Calculated properties

DFT-r2SCAN run on tetragonal Ca2 Ga3 Mg1 Pt4 [P-4m2, tetragonal] finished: permittivity at 633 nm (ε1) = -9.0, permittivity at 633 nm (ε2) = 14
DFT-r2SCAN run on orthorhombic Ba1 In1 Pd3 [Imma, orthorhombic] finished: permittivity at 633 nm (ε1) = 1.4, permittivity at 633 nm (ε2) = 21
DFT-r2SCAN run on trigonal Ag3 Mg4 Pd2 [P-3m1, trigonal] finished: permittivity at 633 nm (ε1) = -14, permittivity at 633 nm (ε2) = 2.8
DFT-r2SCAN run on orthorhombic Al5 Au2 La1 [Immm, orthorhombic] finished: permittivity at 633 nm (ε1) = 4.8, permittivity at 633 nm (ε2) = 31
DFT-r2SCAN run on hexagonal In3 Ir1 Pt1 Y3 [P-6, hexagonal] finished: permittivity at 633 nm (ε1) = -4.3, permittivity at 633 nm (ε2) = 17
DFT-r2SCAN run on Nb10Ge7 [P-31m] finished: permittivity at 633 nm (ε1) = 0.70, permittivity at 633 nm (ε2) = 21
DFT-r2SCAN run on monoclinic B2 Ni3 Pt4 [C2/m, monoclinic] finished: permittivity at 633 nm (ε1) = -8.4, permittivity at 633 nm (ε2) = 18
DFT-r2SCAN run on orthorhombic As3 Si1 Zn2 [Imm2, orthorhombic] finished: permittivity at 633 nm (ε1) = 7.6, permittivity at 633 nm (ε2) = 2.0
DFT-r2SCAN run on tetragonal Ba1 Mg12 [I4/mmm, tetragonal] finished: permittivity at 633 nm (ε1) = -25, permittivity at 633 nm (ε2) = 15
DFT-r2SCAN run on Pt [Im-3m] finished: permittivity at 633 nm (ε1) = -26, permittivity at 633 nm (ε2) = 15
DFT-r2SCAN run on cubic Ir1 Mn1 V1 Zn1 [F-43m, cubic] finished: permittivity at 633 nm (ε1) = 6.5, permittivity at 633 nm (ε2) = 17
DFT-r2SCAN run on hexagonal Al2 Ni1 Ti6 [P-62m, hexagonal] finished: permittivity at 633 nm (ε1) = 1.3, permittivity at 633 nm (ε2) = 21
DFT-r2SCAN run on B11 TiAg finished: permittivity at 633 nm (ε1) = -7.9, permittivity at 633 nm (ε2) = 31
DFT-r2SCAN run on Ca4Rh7P6 [Im-3m] finished: permittivity at 633 nm (ε1) = 7.1, permittivity at 633 nm (ε2) = 21
DFT-r2SCAN run on orthorhombic Pd3 Si1 Zn2 [Cmmm, orthorhombic] finished: permittivity at 633 nm (ε1) = -8.6, permittivity at 633 nm (ε2) = 4.7
DFT-r2SCAN run on V2MoRh [P4/mmm] finished: permittivity at 633 nm (ε1) = -8.5, permittivity at 633 nm (ε2) = 37